First-principles data

- Ni3Sn-type lanthanum trialuminide (P6₃/mmc, no. 194): DFT (r2SCAN) percent change of axes for 1 percent of volume (a) 0.37, percent change of axes for 1 percent of volume (c) 0.25
- monoclinic Al₇N₈Sc (Cm, no. 8): DFT (r2SCAN) percent change of axes for 1 percent of volume (a) 0.40, percent change of axes for 1 percent of volume (b) 0.30, percent change of axes for 1 percent of volume (c) 0.35
- BaCa2Y6O12 (P-6): DFT (r2SCAN) percent change of axes for 1 percent of volume (a) 0.38, percent change of axes for 1 percent of volume (c) 0.24
- hexagonal LaPPd (P6₃/mmc, no. 194): DFT (r2SCAN) percent change of axes for 1 percent of volume (a) 0.25, percent change of axes for 1 percent of volume (c) 0.50
- CoNi7 (P-6m2): DFT (r2SCAN) percent change of axes for 1 percent of volume (a) 0.32, percent change of axes for 1 percent of volume (c) 0.36
- orthorhombic Ag₂BaTe₂ (Pnma, no. 62): r2SCAN+rVV10 percent change of axes for 1 percent of volume (a) 0.42, percent change of axes for 1 percent of volume (b) 0.28, percent change of axes for 1 percent of volume (c) 0.30
- tetragonal AsFSrZn (P4/nmm, no. 129): DFT (r2SCAN) percent change of axes for 1 percent of volume (a) 0.27, percent change of axes for 1 percent of volume (c) 0.46
- YSnF7 (P21/c): DFT (r2SCAN) percent change of axes for 1 percent of volume (a) 0.31, percent change of axes for 1 percent of volume (b) 0.54, percent change of axes for 1 percent of volume (c) 0.14
- tetragonal Ba₂Sb (I4/mmm, no. 139): r2SCAN+rVV10 percent change of axes for 1 percent of volume (a) 0.41, percent change of axes for 1 percent of volume (c) 0.18
- trigonal Li₃Sb₂Sm (P3̄m1, no. 164): DFT (r2SCAN) percent change of axes for 1 percent of volume (a) 0.32, percent change of axes for 1 percent of volume (c) 0.35
- hexagonal AlB₂ (aluminum diboride) (P6/mmm, no. 191): DFT (r2SCAN) percent change of axes for 1 percent of volume (a) 0.27, percent change of axes for 1 percent of volume (c) 0.47
- kesterite Cu2ZnGeS4 (I-4): DFT (r2SCAN) percent change of axes for 1 percent of volume (a) 0.34, percent change of axes for 1 percent of volume (c) 0.31